Computed values

According to DFT-LDA, Na8SeO3 (Pm-3m, cubic) (remark: doubtful: the cell and its end members may not have kept one structure) has an enthalpy of mixing ΔH_mix from the Fm-3m end members Na2O and Na2Se of 100.1 meV/atom.

According to GGA-PBEsol, Na8Se3O (Pm-3m, cubic) (remark: doubtful: the cell and its end members may not have kept one structure) has an enthalpy of mixing ΔH_mix from the Fm-3m end members Na2O and Na2Se of 67.17 meV/atom.